DFT results

At the ωB97X-D3(BJ) level, gaseous ZrF2Cl2⁻ (doublet, anion of: dichlorodifluorozirconium) shows a Zr–F interatomic distance (central atom to ligand) of 1.965 Å, a Zr–Cl interatomic distance (central atom to ligand) of 2.454 Å, an angle between two Zr–Cl bonds of 139 deg, a ∠Cl–Zr–F of 97 deg and an angle between two Zr–F bonds of 138 deg.
At the r²SCAN-D4/SMD//B3LYP-D4 level, HF-mediated water attack that cleaves the Si–O bond of Si(OSiH3)2(CH3)-OSiH3 (a molecular model of a low-κ organosilicate) in aqueous solution (1 M etchant, +3 explicit H2O, direct reaction, no adduct formed) (remark: this method missed its lab check; the change with temperature is unreliable) shows a log10 of the reaction rate per bond in 1/s from the Eyring equation at 80 °C with 1 M etchant of -2.8.
According to ωB97M-V/SMD//B3LYP-D4, the aqueous cleavage of the Si-N bond of Si(SiH3)(NH2)2-NHSiH3 (a cluster model of silicon-rich nitride) by water (+3 explicit H2O, pure H2O, associative) (remark: this method missed its lab check) has an electronic energy of INT3 (adduct) relative to the separated reactants of -49.1 kJ/mol, an E_elec rel. to isolated reactants (TS4, Si-N breaking) of -41.4 kJ/mol and an Eel(product complex) − Eel(separated reactants) of -97.5 kJ/mol.
At the r²SCAN+rVV10 level, the reaction Al-N + H2O → Al-OH + H-N of one molecule with one Al-N bond in amorphous Al3O3N (at one 1.82 Å bond picked as typical, with the attacked Al bonded to 2 O and 2 N, and the leaving N to 4 Al at angles of 106°, 115° and 127° to the bond, with the molecule beside it, before it reacts) (remark: a learned potential made the glass; other bonds change too) shows a Bader charge on the attacked Al atom of 2.43 e, a Bader effective charge of the departing N atom of -2.39 e, a Bader effective charge of the O atom originating from the molecule of -1.46 e and a q_Bader(transferred H) of 0.66 e.
At the RPBE//r²SCAN+rVV10 level, the reaction Cl* + H* → HCl(g) (recombinative desorption) at two neighbouring top atoms (C-Cl and C-H) on otherwise H-covered 4H-SiC(000-1) (in-plane supercell area 0.98 nm²) (remark: not checked against measurements) shows an energy of reaction to the separated products of 2.98 eV.
At the r²SCAN on HSE06 geometries level, zirconium on the aluminum site in alpha-Al2O3 (charge 0, spin 1/2, about C1 symmetry, nucleus: O with 3 Al at 1.83 to 1.99 Å and 1 Zr at 2.19 Å, 2.19 Å from the atom with the most spin) shows an e²qQ/h for ¹⁷O of 2.59 MHz and a Voronoi spin population of the atom of 0.039 electrons.
According to ωB97M-V without VV10//ωB97X-D3(BJ), gaseous SiH2ClI (name: chloroiodosilane) has a total dipole moment of 1.01 D.
At the transition-state theory on ωB97M-V//r²SCAN+rVV10 level, MoOCl4 adsorbed on a full inhibitor layer of ethanol (bound by EtOH + OH* → C2H5O* + H2O; 3.4 per nm²), less one molecule per cell, on amorphous SiO2 surface with an OH density of 4.1 nm⁻² (surface cell area 1.45 nm², p = 10 Pa) (remark: not checked against measurements; one patch of a glass that a learned potential made; the slab has a lower form; with estimated vibrations) shows a log10 of the equilibrium site occupancy (fraction of sites) by the intact molecule at 400 °C, neglecting reactions of -6.1.
According to harmonic transition-state theory on optB88-vdW//rev-vdW-DF2, CHCHCHCH(a) → CHCHCH(a) + CH(a), θ-CuAl2(001), Al termination (remark: the same calculation in rev-vdW-DF2 missed its lab check on barriers) has a log10 k_fwd (s⁻¹) at 200 °C of 2.1, a log10 k_fwd (s⁻¹) at 300 °C of 4.1, a log10 k_fwd (s⁻¹) at 400 °C of 5.5 and a lg(k_rev/s⁻¹) at 300 °C, site-normalised, unit coverages of -3.2.
According to TASK, an O vacancy near the interface of a HfO2 and SiO2 bilayer on Si(001), HfO2 outermost (interface 4 (bottom Si(001) face against a-SiO2), d = 2.6 Å into the SiO2, site bonded to 2 Si atoms) (remark: one site in one model; one charge is only metastable; not converged with the cell's size; the same calculation in HSE06 missed its lab check) has an ε(+2/+1) − E_VBM, Si of -0.82 eV.
According to r²SCAN + T-matrix and Boltzmann transport, lithium on the gallium site in rhombohedral GaInZnO4 (R3m, rhombohedral) (ordered structure, charge state -2, phonon-carrier scattering neglected, defect concentration 1×10²⁰ cm⁻³, directionally averaged) (remark: this method missed its lab check on dopants that give free carriers; the real, disordered material conducts heat much less well) has a κL (300 K, defect mass perturbation only) of 23.9 W m⁻¹ K⁻¹.
According to harmonic transition-state theory on RPBE//rev-vdW-DF2, the reaction Al(CH3CH(CH2)CH3)2(Cp)* → Al(CH3CH(CH2)CH3)(Cp)* + CH3CH(CH2)CH3* on Al-terminated γ-TiAl(110) (remark: the saddle has no imaginary mode on a rigid slab) has a lg(k_rev/s⁻¹) at 300 °C, site-normalised, unit coverages of 3.5 and a log10 of the fraction of gas-phase collisions with the surface that lead to reaction at 300 °C of -15.7.
According to scalar-relativistic r²SCAN, an isolated pair of neutral As and Ta atoms (lowest electronic state found, spin-unrestricted) has a net number of unpaired electrons at 0.35 Å of 0.00, a net number of unpaired electrons at 0.4 Å of 0.00, a net number of unpaired electrons at 0.45 Å of 0.00, a net number of unpaired electrons at 0.5 Å of 0.00, a net number of unpaired electrons at 0.6 Å of 0.00 and a net number of unpaired electrons at 0.7 Å of 0.00.
According to B2GP-PLYP-D3(BJ)//ωB97X-D3(BJ), gaseous Mo(NtBu)2Br⁻ (singlet, anion of: bromobis(tert-butylimido)molybdenum) has an E(triplet) − E(singlet) of 0.36 eV.
At the RPBE + transition-state theory with a kT/h prefactor level, a Si-centred dangling bond with C₃ back-bonds near the nitrogen-incorporated SiO2/4H-SiC polar-face interfaces (0.7 Å into the 4H-SiC from interface 1, the Si face, (0001), of 4H-SiC against nitrided SiO2, total charge 0, reaction: Si• + H2O → Si-OH + H) (remark: one path at one site in one model; the bonds that change differ from those named; not checked against measurements) shows a log10 of the zero-point-energy-corrected forward reaction frequency in Hz (s⁻¹) at 125 °C of 5.4, a log10 of the zero-point-energy-corrected forward reaction frequency in Hz (s⁻¹) at 400 °C of 8.7, a common logarithm of the zero-point-corrected back-reaction rate in s⁻¹ at 125 °C of 6.3 and a common logarithm of the zero-point-corrected back-reaction rate in s⁻¹ at 400 °C of 9.2.
According to HSE06-D3(BJ)//r²SCAN+rVV10, the reaction N-H* + Si(OEt)4 → N-Si(OEt)3* + EtOH (first ligand exchange) on β-Si3N4(0001), surface coverage 6.0 NH2 nm⁻² and 6.0 NH nm⁻² (in-plane supercell area 1.50 nm²) (remark: not checked against measurements) has an adsorption energy before reaction (negative if bound) of -0.89 eV, an overall reaction energy, from separated reactants to separated products of -0.29 eV, a reaction energy for the lowest-energy site found, between separated reactants and separated products of -0.39 eV, a ΔE_rxn from the separated reactants to the adsorbed products, prior to desorption of -0.49 eV and a ΔE_des of the gaseous product of 0.20 eV.
At the rev-vdW-DF2 level, the surface reaction CH3C(O)CC(CH3)O_ads → CH3C(O)CC(CH2)O_ads + H_ads on single-crystal Mo(110) (remark: this method missed its lab check) shows an Ea from the adsorbed reactant of 0.65 eV.
At the r2SCAN meta-GGA level, the 11 non-hydroxyl O atoms (those within 4 Å of the defect) at interstitial H (charge -1; as a hydroxyl; nearest metals Zn at 2.5 Å, In at 2.6 Å, In at 2.7 Å, In at 3.4 Å and In at 3.6 Å) in amorphous In-Ga-Zn oxide (In:Ga:Zn = 10:1:1) (remark: not checked against measurements; a learned potential made the glass; it may ionize in a larger cell; metals trap two of the electrons, and in HSE06 such forms are almost never as stable as charge +1; includes a lasting rearrangement of the glass; without the cell's charged background, about 0.2 eV higher per unit of positive charge) shows a mean initial-state chemical shift in O 1s binding energy with respect to the same sites in the defect-free host of -0.04 eV.
According to HSE06 + Boltzmann transport with a constant mean free path, hexagonal PtYP (P-6m2, hexagonal) (DFT-r2SCAN optimised crystal structure) (remark: not checked against measurements) has a transverse orbital magnetoresistance Δρ/ρ at Bλ = 100 T nm (averaged over three axes) of 0.26 %, a transverse orbital magnetoresistance Δρ/ρ at Bλ = 1000 T nm (averaged over three axes) of 12 %, a three-axis-averaged longitudinal orbital magnetoresistance at Bλ = 100 T·nm of 0.035 % and a three-axis-averaged longitudinal orbital magnetoresistance at Bλ = 1000 T·nm of 2.3 %.
According to DFT (PBEsol), diffusion of the Ga_{Si}-Vac_{Si} complex in diamond cubic Si (path: the lowest for long-range travel, charge 0) has a diffusion energy barrier of 0.94 eV.
At the ωB97M-V//ωB97X-D3(BJ) level, the gas-phase dissociation Fe(OH)(Me-amd) → Fe(Me-amd) + OH (Me-amd: N,N'-dimethylacetamidinato) (remark: not checked against measurements; a ground state's spin is unsure) shows an energy required to break the bond at T = 0 K of 4.83 eV.
According to ωB97M-V/SMD//B3LYP-D4, the second transition state in the aqueous cleavage of the Ge-Ge bond of Ge(GeH3)(OH)2-GeH3 (a cluster model of germanium) by water (helped by NH3) (3 further explicit waters, etchant at 1 mol/L, associative path; at this point: Ge-Ge breaks) has a Ge–Ge(leaving group) Wiberg bond index of 0.21, a charge of the central Ge in Knizia's intrinsic atomic orbital scheme of 1.26 e and an IAO-derived partial atomic charge on the Ge being displaced of -0.35 e.
According to transition-state theory on optB88-vdW//r²SCAN+rVV10, the reaction [C4H10O3P]* + HfCl4 → Cl* + [C4H10O3P]HfCl3* at a full inhibitor layer of butylphosphonic acid (bound by BuPO3H2 → PC4H10O3* + ½ H2; 5.4 per nm²) on bare (111) face of copper (surface cell area 1.48 nm², p = 10 Pa) (remark: not checked against measurements; a higher saddle may lie on the way; an inhibitor lifts off the surface, over an unknown barrier; from a constrained structure, not a true saddle; includes a rearrangement of the surface; the product can fall back, so it assumes a further step that takes 1 s; the top may be a constrained point on the way into the layer; with estimated vibrations) has a log10 of the net turnover frequency in s⁻¹ at 150 °C, neglecting competing reactions of -13.2, a log10 of the net turnover frequency in s⁻¹ at 250 °C, neglecting competing reactions of -13.1 and a log10 of the net turnover frequency in s⁻¹ at 350 °C, neglecting competing reactions of -13.1.
According to PBEsol ΔSCF on r²SCAN+rVV10 geometries, a Cl atom (in Cl2Hf; bonded to Hf) of the adsorbed product of the step O-H* + O-HfCl3* → (O)2HfCl2* + HCl (earlier: HfCl4 binds at O-H and loses Cl as HCl) on hydroxylated monoclinic HfO2(-111), with 2.3 terminal OH and 2.3 bridging OH per nm² (coverage 0.76 per nm²) (remark: not checked against measurements; the product may have lower forms) has a Cl 2p3/2 binding energy minus that of Cl bonded to Hf in gaseous HfCl4 of -1.92 eV.
At the ωB97M-V//ωB97X-D3(BJ) level, the gas-phase dissociation GeCl4(NMe3) → GeCl4 + NMe3 (remark: not checked against measurements) shows an energy required to break the bond at T = 0 K of 0.25 eV.
According to r²SCAN-D4//ωB97X-D3(BJ), the gas-phase reaction SiCl(CH3)3 + SiH(OSiH3)3 → Si(CH3)3(Si(OSiH3)3) + HCl (second reactant: a molecular model of a hydride; surface modeled: silica) (remark: not checked against measurements) has a ΔHr(T = 298 K) of 124.4 kJ/mol.
At the optB88-vdW//rev-vdW-DF2 level, the dissociation of Mo(NH2)(CO)* into Mo(CO)* and NH2* on Mo/N-terminated β-Mo2N(001) (remark: the same calculation in rev-vdW-DF2 missed its lab check) shows an Ea from the adsorbed reactant of 1.05 eV.
At the r²SCAN + harmonic transition-state theory level, V_O near the a-HfO2/a-In3GaZn2O8 interface (0.5 Å into the amorphous In3GaZn2O8 from interface 2, total charge +2, reaction: H in the O vacancy + H on a nearby anion → the vacancy + H2) (remark: one path at one site in one model; only H's modes are counted, with one too many at the saddle; no tunnelling; not checked against measurements) shows a KIE (kH/kD) of the forward reaction at 125 °C of 1.7 and a KIE (kH/kD) of the forward reaction at 400 °C of 1.3.
At the RPBE//rev-vdW-DF2 level, the reaction Ru(EtCp)(dmpd)* → Ru(dmpd)* + (EtCp)* on Ru(0001) precovered with 7.5 O per nm² (1.59 nm² cell, dmpd: 2,4-dimethylpentadienyl) (remark: any barrier to entering the layer is left out; DFT didn't follow the whole path) shows an apparent activation energy relative to the gas-phase reactant of 2.05 eV.
At the r2SCAN meta-GGA level, monoclinic (P21/c) ZrO2 with Y on 12.5% of the cation sites, Si on 6.25% of the cation sites and compensating vacancies on 3.12% of the O sites (stress-free, one quasi-random Zr26Y4Si2O62 cell) (remark: not checked against measurements; the monoclinic phase is strongly distorted) shows a shortest edge length of the pseudo-cubic unit cell of 5.191 Å, an intermediate edge length of the pseudocubic cell of 5.211 Å and a largest of the three pseudocubic cell lengths of 5.398 Å.
At the HSE06 hybrid DFT level, antimony on the aluminum site in zincblende AlP (charge state q = 0) (remark: from a small supercell, whose images affect the defect strongly; rough, as an atom is too loosely held to be harmonic; the force constants are rough) shows a longitudinal force constant ΦL(Sb–P) for the 4 P atoms nearest to Sb of 4.9 eV/Å².
At the DFT (PBEsol) level, a 5-atom Ag cluster on bare TiN(111), ending in Ti (unreacted with the surface) (remark: the same calculation in r2SCAN+rVV10 missed its lab check; the slab's magnetism may be an artefact) shows an energy of the heaped or upright form less the flat-lying form of 1.12 eV.